Simulation summary

Q: What does DFT (r2SCAN) give for CuNd3SiS7 (space group P6_3) (temp. 300 K)?
A: The cubic forces at classical thermal displacements percent of harmonic is 17, the four phonon percent of heat carrying phonons scattering is 4 and the tunnelling percent of conductivity is 6.

Q: What does DFT (r2SCAN) give for orthorhombic Ta2Bi2CaO9?
A: The elastic constant (C44) is 78.4 GPa, the elastic constant (C55) is 52.4 GPa and the elastic constant (C66) is 74.7 GPa.

Q: What does DFT (r2SCAN) give for Ca3SiO4Br2 (space group P-1)?
A: The nearest neighbours (Si–O) is 1.62 Å, the nearest neighbours (Ca–O) is 2.23 Å and the nearest neighbours (Ca–Br) is 3.03 Å.

Q: What does HSE06 + spin-orbit coupling give for p-type carriers in Ba3IrC3N3 (space group P6_3/m)?
A: The Seebeck coefficient at 300 K (doping 1e+18 per cm³) is 687 μV/K, the Seebeck coefficient at 300 K (doping 1e+19 per cm³) is 489 μV/K, the Seebeck coefficient at 300 K (doping 1e+20 per cm³) is 290 μV/K and the Seebeck coefficient at 300 K (doping 1e+21 per cm³) is 93 μV/K.

Q: What does r2SCAN+rVV10 and r2SCAN give for GaBiSr2S5 (space group Cmc2_1) (remark: signs depend on the cell's orientation)?
A: The piezoelectric stress coefficient (e15) is 0.33 C/m², the piezoelectric stress coefficient (e24) is 0.05 C/m², the piezoelectric stress coefficient (e31) is 0.07 C/m², the piezoelectric stress coefficient (e32) is 0.33 C/m² and the piezoelectric stress coefficient (e33) is -0.16 C/m².

Task: estimate the DFT (r2SCAN) result for w-BN (remark: signs depend on the cell's orientation).
Answer: electrons' part of the Pockels coefficient (r33) -0.50 pm/V, electrons' part of the Pockels coefficient (r13) 0.26 pm/V and electrons' part of the Pockels coefficient (r51) 0.25 pm/V

Q: What does DFT (r2SCAN) give for In3Pt2NiSc3 (space group P-62m)?
A: The plasma energy is 4.0 eV, the root mean square Fermi speed is 0.38 ×10⁶ m/s, the coupling weighted logarithmic mean phonon energy is 13 meV, the coupling weighted root mean square phonon energy is 17 meV, the lambda times mean square phonon energy is 160 meV² and the phonon energy below which half of lambda lies is 14 meV.

Task: estimate the DFT (r2SCAN) result for monoclinic Al2SrO4.
Answer: mean linear thermal expansion (100 K) 4.2 ppm/K, mean linear thermal expansion (200 K) 6.4 ppm/K, mean linear thermal expansion (300 K) 7.6 ppm/K, mean linear thermal expansion (400 K) 8.4 ppm/K, mean linear thermal expansion (500 K) 8.9 ppm/K and mean linear thermal expansion (700 K) 9.3 ppm/K

Q: What does DFT (r2SCAN) give for SnMgCaF6 (space group P312)?
A: The refractive indices for light polarised (across c) is 1.582 and the refractive indices for light polarised (along c) is 1.575.

Q: What does r2SCAN + spin-orbit coupling give for SnAgEr (space group P6_3mc) (remark: The undoped crystal's own electrons and holes change the coefficient by 10 μV/K or more up to 10²⁰ per cm³ at 300 K, up to 10²⁰ at 600 K and up to 10²¹ at 900 K, and the second set's often at heavier doping and lower temperature too. Those values, of which some even have their sign reversed, hang on the overlap, and on giving electrons and holes the same relaxation time. r2SCAN can close a real gap. In the DFT code and without spin-orbit coupling, HSE06 gives these bands no gap)?
A: The undoped Seebeck coefficient (a, 300 K) is -13 μV/K, the undoped Seebeck coefficient (a, 600 K) is -25 μV/K, the undoped Seebeck coefficient (a, 900 K) is -31 μV/K, the undoped Seebeck coefficient (c, 300 K) is -15 μV/K, the undoped Seebeck coefficient (c, 600 K) is -27 μV/K and the undoped Seebeck coefficient (c, 900 K) is -31 μV/K.

Task: estimate the r2SCAN+rVV10 result for Sn2Cd2AsP3 (space group C2).
Answer: highest mode slope 7.0 cm-1/GPa, highest mode Gruneisen parameter 1.34, least Gruneisen parameter of modes from 50 cm-1 -2.2 and bulk modulus 65 GPa

Q: What does HSE06 + spin-orbit coupling give for LaCoAl4 (space group Pmma)?
A: The undoped Seebeck coefficient (a, 300 K) is -18 μV/K, the undoped Seebeck coefficient (a, 600 K) is -27 μV/K, the undoped Seebeck coefficient (a, 900 K) is -28 μV/K, the undoped Seebeck coefficient (b, 300 K) is -17 μV/K, the undoped Seebeck coefficient (b, 600 K) is -16 μV/K and the undoped Seebeck coefficient (b, 900 K) is -8 μV/K.

Task: estimate the DFT (r2SCAN) result for VNa3O3S (space group R3c).
Answer: spontaneous polarisation 38.3 μC/cm², switching barrier upper bound 147 meV/atom, polar well depth upper bound 147 meV/atom, ideal switching field upper bound 95.1 MV/cm and non-polar reference's energy above the crystal 147 meV/atom

Q: What does HSE06 + spin-orbit coupling give for holes in LaY3Sc4O12 (space group Pm)?
A: The highest power factor over relaxation time (300 K) is 8.2 ×10¹⁰ W/(m K² s), the highest power factor over relaxation time (600 K) is 16 ×10¹⁰ W/(m K² s) and the highest power factor over relaxation time (900 K) is 19 ×10¹⁰ W/(m K² s).

Task: estimate the r2SCAN and HSE06 result for FeSr2N2 (space group C2/m).
Answer: static permittivity 16.9

Task: estimate the r2SCAN + spin-orbit coupling result for GeAs2 (space group Pbam) (remark: The undoped crystal's own electrons and holes change the coefficient by 10 μV/K or more up to 10¹⁸ per cm³ at 900 K, and the second set's often at heavier doping and lower temperature too. Those values hang on the gap, and on giving electrons and holes the same relaxation time. r2SCAN usually makes a gap too narrow. HSE06 gives these bands a gap of 1.24 eV).
Answer: undoped carriers of each sign (600 K) 4.4e+15 per cm³ and undoped carriers of each sign (900 K) 2.6e+17 per cm³

Task: estimate the r2SCAN + spin-orbit coupling result for electrons in CdS (space group P63mc).
Answer: Seebeck coefficient at 600 K (doping 1e+18 per cm³) -353 μV/K, Seebeck coefficient at 600 K (doping 1e+19 per cm³) -169 μV/K and Seebeck coefficient at 600 K (doping 1e+20 per cm³) -56 μV/K

Q: What does DFT (r2SCAN) give for CaSn(CO3)2 (space group R-3)?
A: The energy of formation is -1.87 eV per atom.

Q: What does DFT (r2SCAN) give for Heusler YPd2Pb (space group Fm-3m)?
A: The highest mode slope is 3.1 cm-1/GPa, the highest mode Gruneisen parameter is 2.20, the least Gruneisen parameter of modes from 50 cm-1 is 2.2 and the bulk modulus is 106 GPa.

Q: What does r2SCAN + spin-orbit coupling give for p-type carriers in NbAlO4 (space group Pbcn)?
A: The Seebeck coefficient at 300 K (doping 1e+18 per cm³) is 630 μV/K, the Seebeck coefficient at 300 K (doping 1e+19 per cm³) is 432 μV/K, the Seebeck coefficient at 300 K (doping 1e+20 per cm³) is 240 μV/K and the Seebeck coefficient at 300 K (doping 1e+21 per cm³) is 96 μV/K.

Q: What does r2SCAN + spin-orbit coupling give for electrons in the conduction band of SnHgYb (space group P6_3mc) (remark: The undoped crystal's own electrons and holes change the coefficient by 10 μV/K or more up to 10²¹ per cm³ at 300 K, up to 10²¹ at 600 K and up to 10²¹ at 900 K, and the second set's often at heavier doping and lower temperature too. Those values hang on the overlap, and on giving electrons and holes the same relaxation time. r2SCAN can close a real gap)?
A: The Seebeck coefficient at 300 K (doping 1e+18 per cm³) is -53 μV/K, the Seebeck coefficient at 300 K (doping 1e+19 per cm³) is -53 μV/K, the Seebeck coefficient at 300 K (doping 1e+20 per cm³) is -51 μV/K and the Seebeck coefficient at 300 K (doping 1e+21 per cm³) is -38 μV/K.

Task: estimate the DFT (r2SCAN) result for MgSi2B12 (space group Pnma) (temp. 300 K).
Answer: cubic forces at classical thermal displacements percent of harmonic 12, four phonon percent of heat carrying phonons scattering 6 and tunnelling percent of conductivity 2

Q: What does r2SCAN + spin-orbit coupling give for electrons in the conduction band of Ho2O2Se (space group P-3m1)?
A: The Seebeck coefficient at 300 K (doping 1e+18 per cm³) is -492 μV/K, the Seebeck coefficient at 300 K (doping 1e+19 per cm³) is -296 μV/K, the Seebeck coefficient at 300 K (doping 1e+20 per cm³) is -124 μV/K and the Seebeck coefficient at 300 K (doping 1e+21 per cm³) is -38 μV/K.

Task: estimate the r2SCAN and r2SCAN+rVV10 result for MgCa2SbAs (space group Cmc2_1).
Answer: highest polar longitudinal frequency 303 cm-1